With GW (G0W0@PBEsol), we obtain for zincblende gallium monoarsenide (space group F-43m, cubic) (+3% equibiaxial strain in (001), other strain components zero) a calculated band gap of 0.00 eV. Experimentally, unstrained GaAs (zincblende, F-43m) has a band gap of 1.43 eV.